Simulation summary

We ran DFT (r2SCAN) on VRhH (space group P4/mmm) and found that its real part of the dielectric function at 633 nm is -5.7 and its imaginary part of the dielectric function at 633 nm is 37.
We ran DFT (r2SCAN) on CHf₂InSc (space group #123) and found that its real part of the dielectric function at 633 nm is 18 and its imaginary part of the dielectric function at 633 nm is 14.
When Mg2Ni3Ir (space group P63/mmc) is calculated with DFT (r2SCAN), the real part of the dielectric function at 633 nm is -5.7 and the imaginary part of the dielectric function at 633 nm is 24.
We ran DFT (r2SCAN) on Sr2IrCuN (space group P4/mmm) and found that its real part of the dielectric function at 633 nm is -5.4 and its imaginary part of the dielectric function at 633 nm is 14.
We ran DFT (r2SCAN) on Co₂La₃Sn₇ (space group #65) and found that its real part of the dielectric function at 633 nm is 2.7 and its imaginary part of the dielectric function at 633 nm is 22.
When Hf4AlN2 (space group Cmcm) is calculated with DFT (r2SCAN), the real part of the dielectric function at 633 nm is 0.50 and the imaginary part of the dielectric function at 633 nm is 18.
When Mn₂PdS₄ (space group #227) is calculated with DFT (r2SCAN), the real part of the dielectric function at 633 nm is -0.64 and the imaginary part of the dielectric function at 633 nm is 12.
We ran DFT (r2SCAN) on AgPtY₂ (space group #225) and found that its real part of the dielectric function at 633 nm is -3.8 and its imaginary part of the dielectric function at 633 nm is 3.5.
We ran DFT (r2SCAN) on GaPt₃Y₄ (space group #25) and found that its real part of the dielectric function at 633 nm is -4.0 and its imaginary part of the dielectric function at 633 nm is 11.
We ran DFT (r2SCAN) on Cd₂Mg₆Pd (space group #189) and found that its real part of the dielectric function at 633 nm is -24 and its imaginary part of the dielectric function at 633 nm is 22.
We ran DFT (r2SCAN) on Al₆PtZn₂ (space group #71) and found that its real part of the dielectric function at 633 nm is 9.3 and its imaginary part of the dielectric function at 633 nm is 11.
When CaGe₂IrLa (space group #12) is calculated with DFT (r2SCAN), the real part of the dielectric function at 633 nm is 4.8 and the imaginary part of the dielectric function at 633 nm is 15.
We ran DFT (r2SCAN) on Cu₂Pd₈Se (space group #71) and found that its real part of the dielectric function at 633 nm is -6.2 and its imaginary part of the dielectric function at 633 nm is 18.
When Fe₃IrNb₂ (space group #194) is calculated with DFT (r2SCAN), the real part of the dielectric function at 633 nm is -2.9 and the imaginary part of the dielectric function at 633 nm is 29.
We ran DFT (r2SCAN) on AlMoTi₃ (space group #63) and found that its real part of the dielectric function at 633 nm is -2.0 and its imaginary part of the dielectric function at 633 nm is 28.
We ran DFT (r2SCAN) on RhAgZn6 (space group Pmm2) and found that its real part of the dielectric function at 633 nm is -7.3 and its imaginary part of the dielectric function at 633 nm is 17.
We ran DFT (r2SCAN) on AlGeLa (space group #194) and found that its real part of the dielectric function at 633 nm is -2.2 and its imaginary part of the dielectric function at 633 nm is 12.
We ran DFT (r2SCAN) on B₂PRh₅Sc₂ (space group #127) and found that its real part of the dielectric function at 633 nm is 8.7 and its imaginary part of the dielectric function at 633 nm is 19.
When GeLaRh (space group #14) is calculated with DFT (r2SCAN), the real part of the dielectric function at 633 nm is 9.3 and the imaginary part of the dielectric function at 633 nm is 23.
We ran DFT (r2SCAN) on AsNiSr (space group #194) and found that its real part of the dielectric function at 633 nm is 1.2 and its imaginary part of the dielectric function at 633 nm is 5.9.
We ran DFT (r2SCAN) on ordered Ta₀.₂₅Nb₀.₇₅Ru (space group #123) and found that its real part of the dielectric function at 633 nm is 6.8 and its imaginary part of the dielectric function at 633 nm is 26.
We ran DFT (r2SCAN) on IrSb₂Sc₆ (space group #189) and found that its real part of the dielectric function at 633 nm is 0.61 and its imaginary part of the dielectric function at 633 nm is 11.
We ran DFT (r2SCAN) on AuCa₂Zn (space group #11) and found that its real part of the dielectric function at 633 nm is -10 and its imaginary part of the dielectric function at 633 nm is 7.2.
We ran DFT (r2SCAN) on Al₉Ru₂Y₃ (space group #71) and found that its real part of the dielectric function at 633 nm is 3.3 and its imaginary part of the dielectric function at 633 nm is 21.
We ran DFT (r2SCAN) on N₂TaY (space group #166) and found that its real part of the dielectric function at 633 nm is -15 and its imaginary part of the dielectric function at 633 nm is 8.0.
When AtC₂Sr₂ (space group #15) is calculated with r2SCAN+rVV10, the real part of the dielectric function at 633 nm is 3.2 and the imaginary part of the dielectric function at 633 nm is 2.7.
When SnNbTe2 (space group P-6m2) is calculated with r2SCAN+rVV10, the real part of the dielectric function at 633 nm is 6.4 and the imaginary part of the dielectric function at 633 nm is 15.
When Ga₅In₄Sn (space group #129) is calculated with DFT (r2SCAN), the real part of the dielectric function at 633 nm is -35 and the imaginary part of the dielectric function at 633 nm is 27.
When SeTe₂Y₆ (space group #12) is calculated with r2SCAN+rVV10, the real part of the dielectric function at 633 nm is 0.00 and the imaginary part of the dielectric function at 633 nm is 14.
When Ti3NiC (space group Cmcm) is calculated with DFT (r2SCAN), the real part of the dielectric function at 633 nm is -2.5 and the imaginary part of the dielectric function at 633 nm is 17.
We ran DFT (r2SCAN) on Ag₂In₃PdY₃ (space group #189) and found that its real part of the dielectric function at 633 nm is 0.52 and its imaginary part of the dielectric function at 633 nm is 15.
When Rb2NaMnBr6 (space group Fm-3m) is calculated with r2SCAN+U+rVV10, the real part of the dielectric function at 633 nm is 2.4 and the imaginary part of the dielectric function at 633 nm is 0.16.